compound	space group	system	theory	remark	electron work function [eV]
Ge3Nb4V(100) surface	I4/mcm	10.0 Å film	HSE06	-	4.24
BaRh2Si2(010) surface	P21/c	13.3 Å film	PBEsol	-	3.58
CoNi2W(100) surface	I4/mmm	5.2 Å film	r2SCAN	doubtful: the cells may be in different spin or electronic states, so their differences needn't come from the stated change	4.73
MoNb3Ru2(100) surface	Cmmm	8.9 Å film	HSE06	-	4.56
GeV5(100) surface	Cmmm	8.2 Å film	r2SCAN+D3(BJ)-ATM+SOC	-	4.87
Pd2YZn4(100) surface	P42/mnm	11.0 Å film	r2SCAN+D3(BJ)-ATM	-	4.13
As2Nb5Si(101) surface	I4/mcm	11.4 Å film	r2SCAN	-	3.95
CoFePt(110) surface	I4mm	7.6 Å film	HSE06	-	4.62
Mo5W4(110) surface	I4/mmm	13.3 Å film	HSE06	-	4.74
HfInSc2(110) surface	P4/mmm	6.9 Å film	mBEEF	-	3.80
Mg3Y2	P4/mmm	(110) surface, 10.5 Å film	r2SCAN+D3(BJ)-ATM	-	3.62
Sr3Au2Sn2	C2/m	(001) surface, 15.1 Å film	r2SCAN+D3(BJ)-ATM	-	3.34
AuPd8Zn2(001) surface	C2/m	11.8 Å film	HISS	-	4.74
FeGaMnNi(110) surface	F-43m	4.0 Å film	LDA	-	4.45
CrV5W4(110) surface	P4/mmm	6.4 Å film	HSE06	-	5.02
Ca2RuSi2(010) surface	C2/m	4.3 Å film	r2SCAN+rVV10	-	2.49
CuNi2Zr(100) surface	I4/mmm	3.8 Å film	BEEF-vdW	-	4.00
C2TiV2(010) surface	Immm	8.0 Å film	MS-PBEl	-	3.86
CeInPd2(10-10) surface	P63/mmc	4.0 Å film	mBEEF	-	3.35
germanium ditelluride (GeTe2)	I-42d	(110) surface plane, 16.4 Å film	LDA	doubtful	5.05
AgIn4	I4/m	(100) surface, 3.4 Å film	WC	-	4.03
GeInS3	-	neutral Vac_{In} defect in a sheet, 30-atom cell	PBEsol	doubtful	5.41
PdZn5(10-10) surface	P-62m	16.3 Å film	r2SCAN	-	4.04
AsS3Sc4(100) surface	I4/mmm	5.2 Å film	r2SCAN+D3(BJ)-ATM	-	3.20